Simulation summary

intermetallic La8Pt5AuPb2 (Fmm2, orthorhombic) by r²SCAN+rVV10+SOC (remark: doubtful: it includes the strain energy of another functional's geometry) → energy of mixing from La4Au3Pb and La4Pt3Pb in the Pmm2 structure 3.913 meV/atom